Compound & System & Method & Remark & −E_form per atom of the adsorbed cluster, relative to isolated adatoms (positive = stable) [eV] & Single-atom removal energy, referenced to an isolated adatom on the surface [eV] & Energy per atom relative to the bulk metal [eV] & Average binding energy per atom of the supported cluster, free-atom reference (positive = bound) [eV] & Splitting energy into 4-atom + 2-atom adsorbed clusters [eV] & Splitting energy into 3-atom + 3-atom adsorbed clusters [eV] \\
\hline
Au_6 cluster on TiN(111) with NH at 100% of the next-layer N sites & best structure from the search, no reaction with the substrate & DFT-PBEsol & the same calculation in r2SCAN+rVV10 missed its lab check; a larger cell may hold a lower, longer shape; an idealized termination & 0.72 & 1.14 & 1.29 & 2.44 & 1.37 & 1.19 \\